DFT results

rhombohedral HfFe2SrO6 (space group R3), biaxial ε∥ = +2%, (0001) plane | r2SCAN meta-GGA (remark: doubtful) | direction-averaged hole mass mh (harmonic mean) 3.036 m_e
tetragonal Ga2S2Te (space group I4_1md), biaxial ε∥ = +3.6%, (001) plane | DFT-LDA (remark: doubtful) | direction-averaged hole mass mh (harmonic mean) 1.992 m_e
orthorhombic Al2InSc2N5 (space group Immm) | GGA-PBE (remark: doubtful) | direction-averaged hole mass mh (harmonic mean) 0.512 m_e
P2MoO8 (space group Pnnm) | GGA-PBE (remark: doubtful) | direction-averaged hole mass mh (harmonic mean) 1.800 m_e